## La2Ta4SiGe3C2 (I4mm)
r2SCAN-L results
remark: doubtful: it includes the strain energy of another functional's geometry
energy relative to the composition-weighted average of LaTa2Si2C and LaTa2Ge2C in their P4/mmm forms: -0.606 meV per atom